First-principles data

## IST (Immm)
G0W0@HSE06 with spin-orbit coupling results
signed inversion gap at the G0W0 level (negative when bands are inverted): 0.26 eV
G0W0 class margin: 0.26 eV

## Sb2SiTe4 (R-3m)
G0W0@HSE06 with spin-orbit coupling results
signed inversion gap at the G0W0 level (negative when bands are inverted): 0.22 eV
G0W0 class margin: 0.22 eV